## NiIr7N16 (P1)
r²SCAN results
calculated band gap E<sub>g</sub>: 0.0 eV

## IrW<sub>23</sub>N<sub>48</sub> (C222)
r²SCAN results
remark: the magnetic order is undecided
magnetization M: 0.0 Bohr magnetons per atom

## spinel ZnSc<sub>2</sub>S<sub>4</sub>
r²SCAN results
clamped-ion permittivity ε<sub>∞</sub> computed with the r2SCAN functional: 6.79

## Cd2SnSiP4 (I-4), (103) surface
r2SCAN+rVV10 results
remark: may be polar
E<sub>surf</sub>: 1.0 J/m²

## C54 TiGe<sub>2</sub>(101) (Fddd)
r²SCAN results
E<sub>surf</sub>: 1.4 J/m²

## Sc<sub>3</sub>HfTa<sub>2</sub>N<sub>6</sub> (Cmcm)
r²SCAN results
ΔE<sub>f</sub>: -1.9 eV/atom

## TiPtSi(210) (Pnma)
r2SCAN+rVV10 results
WF: 4.7 eV

## C14 Nb<sub>2</sub>Ni<sub>3</sub>Si(10-12), slab: large
RPBE results
E<sub>ad</sub> of O using RPBE: -1.369 eV